Q: What does PBEsol give for NbMoCSi (P3m1)?
A: The orientation-averaged ρλ product is 11.79 10⁻¹⁶ Ω m², the (ρλ)_ab is 12.20 10⁻¹⁶ Ω m², the ρλ along the c-axis is 11.05 10⁻¹⁶ Ω m² and the Poisson's ratio (Hill) is 0.355.